crystal; case; functional; remark; O 1s XPS binding energy shift (initial-state approximation) referenced to the mean of all O sites in the defect-free film [eV]; initial-state ΔBE(O 1s) vs. the same atom without the defect [eV]
amorphous indium gallium zinc oxide with an atomic ratio of In:Ga:Zn = 3:2:1; "O atom (bonded to 2 In and 1 Ga; 3.39 Å from the defect) at an O vacancy (charge 0; the missing O was bonded to 1 In and 2 Ga; nearest metals Ga at 1.5 Å, In at 1.9 Å, Ga at 2.2 Å, Ga at 3.4 Å and Ga at 3.5 Å)"; r²SCAN; "not checked against measurements; a learned potential made the glass; with the core hole its sign may differ"; 0.07; 0.02